Computed values

Ag2 Ga2 S1 Te3 in C2 / DFT-r2SCAN / electronic dielectric permittivity εel (r2SCAN meta-GGA): 8.99
Cu2 Ge1 O3 in Cc / DFT-r2SCAN / electronic dielectric permittivity εel (r2SCAN meta-GGA): 5.85
ottemannite Sn2S3 / DFT-r2SCAN / electronic dielectric permittivity εel (r2SCAN meta-GGA): 9.65
Ag1 Ga1 Te3 Zn1 in I-42d / DFT-r2SCAN / electronic dielectric permittivity εel (r2SCAN meta-GGA): 9.29
olivine-type NaSmGeO4 / DFT-r2SCAN / electronic dielectric permittivity εel (r2SCAN meta-GGA): 3.11
K1 Mg1 Sb1 in P4/nmm / DFT-r2SCAN / electronic dielectric permittivity εel (r2SCAN meta-GGA): 6.57
monazite-type CaSO4 / DFT-r2SCAN / electronic dielectric permittivity εel (r2SCAN meta-GGA): 2.72; vs experimental value: CaSO4 (anhydrite, Cmcm): electronic permittivity = 2.5 (polycrystal, at optical frequencies)
Al2 Ga1 Te3 in C2/m / DFT-r2SCAN / electronic dielectric permittivity εel (r2SCAN meta-GGA): 6.79
Dy1 H1 O1 in R-3m / DFT-r2SCAN / electronic dielectric permittivity εel (r2SCAN meta-GGA): 4.40
Ca1 Sn1 Sr1 in Pnma / DFT-r2SCAN / electronic dielectric permittivity εel (r2SCAN meta-GGA): 13.09
Cs2Ag2TiS4 in P42/mcm / DFT-r2SCAN / electronic dielectric permittivity εel (r2SCAN meta-GGA): 4.52
hexagonal CdS / DFT-r2SCAN / electronic dielectric permittivity εel (r2SCAN meta-GGA): 5.40; vs experimental value: electronic permittivity = 5.26
Sr2Ga2O5 in Pbca / DFT-r2SCAN / electronic dielectric permittivity εel (r2SCAN meta-GGA): 3.35
Ga1 Ho3 S6 in Cmc2_1 / DFT-r2SCAN / electronic dielectric permittivity εel (r2SCAN meta-GGA): 6.02
Mg1 O2 Zn1 in P3m1 / DFT-r2SCAN / electronic dielectric permittivity εel (r2SCAN meta-GGA): 3.43
CdGeN2 in Pna21 / DFT-r2SCAN / electronic dielectric permittivity εel (r2SCAN meta-GGA): 6.10